{"formula": "monoclinic H4SnN2F2", "sg": "C2/m", "xc": "r²SCAN+D3(BJ)", "heat of formation [eV per atom]": -1.10}
{"formula": "AgCuSb", "sg": "F-43m", "xc": "DFT (PBEsol)", "heat of formation [eV per atom]": 0.04}
{"formula": "GaAl2BAs4", "sg": "P3m1", "xc": "rev-vdW-DF2", "heat of formation [eV per atom]": -0.18}
{"formula": "monoclinic Ni2CuPt3Nb6", "sg": "C2/m", "xc": "HSE06 hybrid DFT", "heat of formation [eV per atom]": -0.41}